DFT (r2SCAN) predicts that Hf2BiAs (P63/mmc) has an As 4s orbital occupancy per atom of 1.4, a centre of gravity of the occupied As 4s states with respect to the Fermi energy of -12.38 eV, an As 4p orbital occupancy per atom of 3.7 and a centre of gravity of the occupied As 4p states with respect to the Fermi energy of -4.49 eV.